Calculated properties

AgLiNbO6Ta in R3, No. 146, +1% uniaxial deformation along [1-100] / DFT (PBEsol) / cell volume per atom: 11.4 Å³ per atom
N2VZr in Pmmm, No. 47, shear strain of +1.12% between the [001] and [010] directions / DFT (PBE) / average distance from each atom to its closest neighbor: 2.205 angstrom / smallest first-neighbour distance of zirconium: 2.205 angstrom / longest Zr–neighbour distance in the first coordination sphere: 2.222 angstrom